DFT results

crystal & case & theory & remark & result \\
\hline
vacuum-separated HfO$_{2}$ ($\bar{1}$11) slab containing 6 cation layers and constructed from the monoclinic structure (space group P21/c) & with 2 H2O taken up on each face, doped with 2 Y for Hf and 1 O vacancy per 44 Å² cell, dopants in the second cation layer & PBEsol on r2SCAN+rVV10 geometries & not checked against measurements & ΔE$_{sol}$ (host + bixbyite Y$_{2}$O$_{3}$ → doped host + monoclinic HfO$_{2}$) 0.558 eV per Y \\
freestanding (001)-oriented Hf$_{0.5}$Zr$_{0.5}$O$_{2}$ thin film 6 cation layers thick, cut from the ferroelectric orthorhombic Pca2_1 phase & polar axis c, Hf and Zr in alternate planes, 1×2 cell, with 2 × (OH⁻ added on the positive face and H⁺ added on the negative face), doped with 1 Y for Hf and 1 interstitial H per 53 Å² cell, dopants in the outermost cation layer at the polarization's negative face & LDA on r2SCAN+rVV10 geometries & not checked against measurements & incorporation energy of Y from bixbyite Y$_{2}$O$_{3}$ and H$_{2}$O, with monoclinic HfO$_{2}$ as by-product -1.909 eV per Y \\
vacuum-separated ZrO$_{2}$ ($\bar{1}$11) slab containing 6 cation layers and constructed from the monoclinic structure (space group P21/c) & with 2 H2O taken up on each face, doped with 2 Y for Zr and 1 O vacancy per 44 Å² cell, dopants in the outermost cation layer & r2SCAN+rVV10 & not checked against measurements & ΔE$_{sol}$ (host + bixbyite Y$_{2}$O$_{3}$ → doped host + monoclinic ZrO$_{2}$) -0.191 eV per Y \\